Simulation summary

Within PBEsol ΔSCF on r²SCAN+rVV10 geometries, a C atom (in C2H3O; bonded to O and C, and to 3 Ta of the surface) of reacted acetic acid (split into C2H3O (on Ta), O (on Ta) and H (on Ta)) on bare θ-TaN(0001), ending in Ta (θ = 1.12 nm⁻²) (remark: its lab check passed, but had no case like this; the surface is metastable, as it has a lower form; other products may be lower) is found to have a C 1s core-level binding energy (CLBE, Fermi-level reference, aligned to one measured peak) of 285.17 eV.
A C atom (in C6H18N3Zr; bonded to 3 H and N; one of 6 alike) of reacted Zr(NMe2)4 (split into C6H18FN3Zr (with F from the slab, on O and Si) and C2H6N (on Si)) on α-cristobalite SiO2(101) surface with 4.9 F atoms per nm² (θ = 0.61 nm⁻²) was studied in PBEsol ΔSCF on r²SCAN+rVV10 geometries (remark: its lab check passed, but had no case like this; other products may be lower), where its EB(C 1s) (adsorbate-free surface E_vac = 0, calibrated to one experimental line) equals 291.95 eV.
A C atom (in CH2; bonded to 2 H, and to 2 Si of the surface) of reacted CH2 (inserted into a surface Si-Si bond) on Si(100)-(2×1) slab with one OH at the same end of every dimer in a row and one H at the opposite end (θ = 0.85 nm⁻²) was studied in r²SCAN ΔSCF on r²SCAN+rVV10 geometries (remark: the surface is metastable, as it has a lower form; other products may be lower), where its EB(C 1s) (adsorbate-free surface E_vac = 0, calibrated to one experimental line) equals 288.07 eV.
A C atom (in C3NiO3; bonded to O and Ni; one of 2 alike) of the adsorbed product of the step Ni(CO)4 → Ni(CO)3* + CO on hydroxylated (-111) face of monoclinic-phase HfO2 bearing 2.3 terminal and 2.3 bridging OH groups per square nanometer (θ = 0.76 nm⁻²) was studied in HSE06 ΔSCF on r²SCAN+rVV10 geometries (remark: its lab check passed, but had no case like this; the product may have lower forms; less sure, as electrons probably drifted into a level that the hole pulls down), where its EB(C 1s) (adsorbate-free surface E_vac = 0, calibrated to one experimental line) equals 292.83 eV.
A C atom (bonded to H, 2 C and Mg; C-C 1.42 Å, C-Mg 2.36 Å; one of 5 alike) of intact adsorbed MgCp2 on a-Al2O3 (7.2 F/nm²) (θ = 0.90 nm⁻²) was studied in r²SCAN ΔSCF on r²SCAN+rVV10 geometries (remark: its lab check passed, but had no case like this; one small patch, and a learned potential made the glass; the surface is metastable, as it has a lower form; partly dissociated, with a bond stretched by over 18%; a bond of the surface opens), where its EB(C 1s) (adsorbate-free surface E_vac = 0, calibrated to one experimental line) equals 290.21 eV.
A C atom (in C5MoO5; bonded to O and Mo; one of 2 alike) of the adsorbed product of the step Mo(CO)6 → Mo(CO)5* + CO* on bare Ta(110) (coverage 0.81 per nm²) was studied in PBEsol ΔSCF on r²SCAN+rVV10 geometries (remark: its lab check passed, but had no case like this; the product may have lower forms), where its C 1s core-level binding energy (CLBE, Fermi-level reference, aligned to one measured peak) equals 285.80 eV.
Within PBEsol ΔSCF on r²SCAN+rVV10 geometries, a C atom (bonded to 3 H and Ga, and to Zr of the surface) of intact adsorbed GaMe3 on clean m-ZrO2(-111) (θ = 0.75 nm⁻²) (remark: its lab check passed, but had no case like this) is found to have an EB(C 1s) (adsorbate-free surface E_vac = 0, calibrated to one experimental line) of 288.61 eV.
Within r²SCAN ΔSCF on r²SCAN+rVV10 geometries, a C atom (in CH3O; bonded to 3 H and O) of the adsorbed product of the step MeOH → OMe* + H* (MeOH dissociates at a bond to H) on bare TiN(100) (coverage 0.86 per nm²) (remark: its lab check passed, but had no case like this; the program warned about the relaxation's electronic state; the product may have lower forms; the hole is probably overscreened in this small cell) is found to have a C 1s core-level binding energy (CLBE, Fermi-level reference, aligned to one measured peak) of 286.85 eV.
Within HSE06 ΔSCF on r²SCAN+rVV10 geometries, a C atom (bonded to 3 H and In; C-In 2.20 Å) of intact adsorbed (3-dimethylaminopropyl)dimethylindium on a-InGaZnO4 (6.9 OH/nm²) (θ = 0.86 nm⁻²) (remark: its lab check passed, but had no case like this; one small patch, and a learned potential made the glass; the surface is metastable, as it has a lower form; partly dissociated, with a bond stretched by over 18%; a bond of the surface opens) is found to have an EB(C 1s) (adsorbate-free surface E_vac = 0, calibrated to one experimental line) of 288.39 eV.
Within r²SCAN ΔSCF on r²SCAN+rVV10 geometries, a C atom (in C2H6In; bonded to 3 H and In; C-In 2.23 Å) of reacted InMe3 (split into C2H6In (on In and P) and CH3 (on P)) on bare InP(110) (coverage 0.68 per nm²) (remark: its lab check passed, but had no case like this; other products may be lower) is found to have an EB(C 1s) (adsorbate-free surface E_vac = 0, calibrated to one experimental line) of 288.19 eV.
A C atom (bonded to H and 2 C, and to Ga of the surface) of intact adsorbed acetylacetone (enol) on beta-Ga2O3 (010) (clean surface) (θ = 0.73 nm⁻²) was studied in r²SCAN ΔSCF on r²SCAN+rVV10 geometries (remark: its lab check passed, but had no case like this; the surface is metastable, as it has a lower form; at best metastable, as a reacted form is lower; a bond of the surface opens), where its EB(C 1s) (adsorbate-free surface E_vac = 0, calibrated to one experimental line) equals 289.96 eV.
A C atom (in C11H19O2; bonded to O and 2 C; one of 2 alike) of reacted 2,2,6,6-tetramethyl-3,5-heptanedione (enol) (split into C11H19O2 (on Mo) and H (on O)) on Mo(110) surface with a 1/2 ML (2×1) oxygen overlayer in threefold sites (θ = 0.55 nm⁻²) was studied in RPBE ΔSCF on r²SCAN+rVV10 geometries (remark: its lab check passed, but had no case like this; other products may be lower), where its C 1s core-level binding energy (CLBE, Fermi-level reference, aligned to one measured peak) equals 285.40 eV.